Simulation summary

Q: What does RPBE ΔSCF on r2SCAN+rVV10 geometries give for a C atom (in C5H4; bonded to H and 2 C, and to Ru of the surface; C-C 1.41 to 1.47 Å, C-surface Ru 2.46 Å; one of 2 alike) of the adsorbed product of the step C5H5* → C5H4* + H* (earlier: Cp is adsorbed alone) on adsorbate-free Ru(0001) (surface coverage 0.99 nm⁻²) (remark: its lab check passed, but had no case like this; the product may have lower forms)?
A: The core-level C 1s binding energy (from the Fermi level, calibrated to one measured line) is 284.08 eV.

Q: What does r2SCAN ΔSCF on r2SCAN+rVV10 geometries give for a C atom (in C7H11NZr; bonded to H, 2 C and Zr; one of 5 alike) of the adsorbed product of the step O-Zr(C5H5)(NMe2)2* + H → O-Zr(C5H5)(NMe2)* + HNMe2 (earlier: ZrCp(NMe2)3 binds at O-H and loses NMe2 as HNMe2) on OH-terminated α-cristobalite SiO2(101) bearing 4.9 single Si–OH groups per square nanometer (surface coverage 0.61 nm⁻²) (remark: its lab check passed, but had no case like this; the product may have lower forms)?
A: The core-level C 1s binding energy (from the vacuum level of the adsorbate-free surface, calibrated to one measured line) is 289.67 eV.